Calculated properties

r²SCAN run on CsRbSbF5 (Amm2), +0.8% biaxial strain in the (100) plane finished: energy relative to the unstrained structure = 0.219 meV/atom, mean in-plane stress (negative in compression) = 0.215 GPa
HSE06 run on WIr2 (Cmcm) finished: computed bandgap energy = 0.00 eV